* pristine W(110), HfCl4 adsorbed on a full inhibitor layer of phenylphosphonic acid (bound by PhPO3H2 → PC6H6O3* + ½ H2; 2.0 per nm²), 1.48 nm² cell, gas at 10 Pa: transition-state theory on rev-vdW-DF2//r²SCAN+rVV10 (remark: not checked against measurements; with estimated vibrations) log10 of the equilibrium fractional coverage by the intact molecule at 250 °C, ignoring reactions -3.8
* bare TiN(100), bis(cyclopentadienyl)cobalt adsorbed, 1.16 nm² cell, gas at 10 Pa: transition-state theory on optB88-vdW//r²SCAN+rVV10 (remark: not checked against measurements) log10 of the equilibrium fractional coverage by the intact molecule at 250 °C, ignoring reactions -4.5
* non-crystalline HfO2 with an areal fluorine density of 6.7 atoms nm⁻², methoxo(methyl)bis(methylcyclopentadienyl)hafnium adsorbed, 1.19 nm² cell, gas at 10 Pa: transition-state theory on ωB97M-V//r²SCAN+rVV10 (remark: not checked against measurements; one patch of a glass that a learned potential made; the slab has a lower form) log10 of the equilibrium fractional coverage by the intact molecule at 250 °C, ignoring reactions 0.0
* methylated amorphous SiO2 (a model of SiOCH), with 2.8 Si-CH3 and 1.4 OH per nm², tricarbonyl(trimethylenemethane)ruthenium adsorbed on a full inhibitor layer of 1,3-diisopropylimidazol-2-ylidene (bound by IiPr + H* → C9H17N2*; 0.7 per nm²), 1.45 nm² cell, gas at 10 Pa: transition-state theory on HSE06-D3(BJ)//r²SCAN+rVV10 (remark: not checked against measurements; one patch of a glass that a learned potential made; the slab may have a lower form; with estimated vibrations) log10 of the equilibrium fractional coverage by the intact molecule at 250 °C, ignoring reactions -8.4
* pristine Ru(0001), tricarbonyl(trimethylenemethane)ruthenium adsorbed on a full inhibitor layer of p-toluidine (bound by toluidine → C7H8N* + ½ H2; 1.9 per nm²), 1.57 nm² cell, gas at 10 Pa: transition-state theory on optB88-vdW//r²SCAN+rVV10 (remark: not checked against measurements; it binds more strongly between the inhibitors; rates may be too high at low temperature; with estimated vibrations) log10 of the equilibrium fractional coverage by the intact molecule at 250 °C, ignoring reactions -8.4
* pristine Cu(111), triethylaluminium adsorbed on a full inhibitor layer of aniline (bound by aniline → C6H6N* + ½ H2; 5.4 per nm²), less one molecule per cell,, 1.48 nm² cell, gas at 10 Pa: transition-state theory on rev-vdW-DF2//r²SCAN+rVV10 (remark: not checked against measurements; with estimated vibrations) log10 of the equilibrium fractional coverage by the intact molecule at 250 °C, ignoring reactions -8.2